Simulation summary

r2SCAN meta-GGA gives the AlGaN2(10-10)–trinickel boride interface an interfacial energy of 2.06 J m⁻².
r2SCAN meta-GGA predicts that Al_Si substitutional impurity at the CoSi2(111)∥Si(111) interface, type-B orientation (1.95×10¹⁴/cm²) (remark: an idealized interface; this method failed its lab check) has an n-type Schottky barrier height of 0.54 eV and a Schottky barrier height to p-type material, φ_Bp of 0.24 eV.
r2SCAN+rVV10 gives molybdenum(110) [Im-3m]/silver aluminum telluride (110) [I-42d] a shortest distance across the interface of 2.58 angstrom and an interface dipole (ID) of 0.44 eV.
r2SCAN meta-GGA predicts that the silicon(100)–zirconium disilicide interface, with interfacial Ti has an interfacial energy of 0.66 J m⁻².